Calculations on monoclinic ZrPtS$_{4}$ in Cm with rVV10 yield a formation energy from the elements of -0.83 eV atom⁻¹.
Calculations on rhombohedral In$_{4}$Al$_{3}$P$_{6}$As in R3m with r2SCAN+D3(BJ)-ATM yield a formation energy from the elements of -0.48 eV atom⁻¹.
Calculations on rhombohedral CsAsTe$_{2}$ in R3m with r2SCAN yield a formation energy from the elements of -0.46 eV atom⁻¹.
Calculations on tetragonal MgV$_{2}$Rh$_{3}$ in P4/mmm with HSE06 (remark: doubtful: it includes the strain energy of another functional's geometry) yield a formation energy from the elements of -0.60 eV atom⁻¹.